Simulation summary

strontium orthosilicate (Sr$_2$SiO$_4$) (#139); vdW-DF-C09; m$_h$* (harmonic average over directions): 1.134 m_e; isotropic shear modulus μ (Hill approximation): 87.19 GPa; Young's modulus E in the Hill approximation: 216.8 GPa; single-crystal elastic constant C11: 235.5 GPa; single-crystal elastic constant C12: 91.48 GPa
CClN (#59), P = 4.5 GPa; rVV10 (remark: doubtful); m$_h$* (harmonic average over directions): 1.791 m_e
LaScAg2Cd2As4 (P3m1), on the lattice of LaScAg2Cd2P4; r²SCAN; m$_h$* (harmonic average over directions): 0.165 m_e
BaLiBi (#194), +3.6% shear deformation between [0001] and [1$\bar{1}$00]; GGA-PBEsol; m$_h$* (harmonic average over directions): 0.109 m_e; strain energy: 3.393 meV per atom; shear stress: 0.931 GPa
Ga7AlTe2Se6 (P3m1), +2% uniaxial strain along [1-100]; r2SCAN+D3(BJ); m$_h$* (harmonic average over directions): 0.320 m_e; strain energy: 2.652 meV per atom; uniaxial tensile stress (negative in compression): 1.737 GPa
InSnO$_3$ (#162); mTASK; m$_h$* (harmonic average over directions): 0.774 m_e
K$_5$HCl$_4$ (#166); GGA-PBEsol; m$_h$* (harmonic average over directions): 5.145 m_e
C$_6$H$_4$Br$_2$S (#14), P = 1.5 GPa; rVV10; m$_h$* (harmonic average over directions): 2.065 m_e
C2H8N4O3 (P21/c), at 2 GPa; TASK (remark: doubtful); m$_h$* (harmonic average over directions): 3.548 m_e
BaAg$_2$SiS$_3$Se (#35); vdW-DF-C09; m$_h$* (harmonic average over directions): 0.505 m_e
In$_3$AlP$_3$As (#156), -2.25% biaxial strain parallel to (0001); GGA-PBEsol; m$_h$* (harmonic average over directions): 0.155 m_e; strain energy: 11.57 meV per atom; average in-plane stress (tensile positive): -3.403 GPa
HfTiNi$_2$Si$_2$ (#160); TM; m$_h$* (harmonic average over directions): 0.895 m_e